DFT results

monoclinic ZrO<sub>2</sub> in P2<sub>1</sub>/c, fluorine–calcium complex (F<sub>O</sub>–Ca<sub>Zr</sub>), charge 0, spin 1/2, on the O site with 3 Zr at a mean 2.09 Å, about C1 symmetry, nucleus: Zr with 7 O at 2.05 to 2.27 Å, 3.24 Å from the atom with the most spin / hybrid DFT (HSE06) (remark: this charge is never the stable one; the isotropic part is numerically unsure by about 3 MHz; the isotropic part lacks core polarization) / a<sub>iso</sub>(⁹¹Zr): 3.58 MHz